## GaAs (gallium arsenide) (F4̄3m), full screw dislocation, 1/2⟨110⟩ dislocation, line along ⟨110⟩, most stable core structure found, dipole array with a core–core distance of 20 Å
r²SCAN results
remark: the same calculation in HSE06 missed its lab check
highest occupied electronic state referenced to the bulk valence band edge (bulk Eg = 0.96 eV): 0.12 eV
E_LUMO − E_VBM(bulk) (bulk Eg = 0.96 eV): 0.83 eV